We ran HSE06 on Cu3Ir2Ni in Pmmm, orthorhombic and found that its elastic Debye temperature θ_D is 324.4 K.
When InO7Ti2Y in Imma, orthorhombic is calculated with PBEsol, the elastic Debye temperature θ_D is 566.4 K.
When Al10AsIn2P7Sb4 in Cm, monoclinic is calculated with SevenNet-0 (machine-learned potential), the elastic Debye temperature θ_D is 287.6 K.
When CoTi2Te4 in C2/m is calculated with PBEsol, the elastic Debye temperature θ_D is 306.9 K.
When Pd6Pt in C2/m, monoclinic is calculated with r2SCAN, the elastic Debye temperature θ_D is 253.4 K.
We ran PBEsol on ordered NiSn0.25Si0.75 in Cmm2, orthorhombic and found that its elastic Debye temperature θ_D is 421.7 K.
We ran PBEsol on Sc4Se3Sn in Cmmm, orthorhombic (lattice parameters set to Sc4GeSe3 values) and found that its elastic Debye temperature θ_D is 368.7 K.
We ran r2SCAN on Y3In5 in Cmmm and found that its elastic Debye temperature θ_D is 248.0 K.
When ordered CdSe0.5Te0.5 in P-4m2, tetragonal is calculated with bond-order (force field), the elastic Debye temperature θ_D is 190.8 K.
We ran MACE-MPA-0 (machine-learned potential) on As3BGa4Sb2 in Cm, monoclinic and found that its elastic Debye temperature θ_D is 274.4 K.
We ran r2SCAN on Lu3Pb7 in Cmmm, orthorhombic and found that its elastic Debye temperature θ_D is 138.8 K.
When Hf4Mn2Fe3Co3 in R-3m is calculated with MACE-MPA-0 (machine-learned potential), the elastic Debye temperature θ_D is 334.0 K.